Simulation summary

| formula | space group | theory | d-projected weight at the valence-band maximum (VBM) within PBEsol+U+V [%] | average Hubbard interaction ⟨U⟩ by the linear-response (LR) method [eV] | average intersite interaction V with the ligands from linear-response theory [eV] |
|---|---|---|---|---|---|
| Ba2CoF6 | Fm-3m | PBEsol+U+V | 32 | 6.78 | 1.32 |